Simulation summary

crystal & space group & system & method & PBEsol band gap [eV] \\
\hline
BeY$_2$LuB$_5$ & No. 38 & compare: mixture & PBEsol & 0.00 \\
Ni$_{16}$Mg$_6$P$_7$ & No. 225 & compare: mixture & PBEsol & 0.00 \\
NaLiMg2Cl6 & R3 & compare: mixture & PBEsol & 5.01 \\
PtMgGe & No. 216 & compare: structure & PBEsol & 0.00 \\